Computed values

wurtzite aluminum nitride, Ge-for-Al substitution complexed with a vacancy on the Al sublattice, charge +1, spin 3/2, about Cs symmetry, nucleus: Al with 4 N at 1.87 to 1.90 Å, 3.18 Å from the atom with the most spin, mean of 2 alike | DFT-HSE06 (remark: the isotropic part lacks core polarization) | ²⁷Al principal hyperfine constant A$_{ii}$ (smallest in magnitude): -8.91 MHz | intermediate-magnitude principal component of A(²⁷Al): -9.68 MHz | ²⁷Al principal hyperfine constant A$_{ii}$ (largest in magnitude): -10.0 MHz
α-Al2O3 in R-3c, interstitial W, charge +2, spin 1, about S6 symmetry, nucleus: Al with 6 O at 1.78 to 2.18 Å, 2.31 Å from the atom with the most spin, mean of 2 alike | DFT-HSE06 (remark: the isotropic part lacks core polarization) | ²⁷Al principal hyperfine constant A$_{ii}$ (smallest in magnitude): -21.2 MHz | intermediate-magnitude principal component of A(²⁷Al): -22.5 MHz | ²⁷Al principal hyperfine constant A$_{ii}$ (largest in magnitude): -22.5 MHz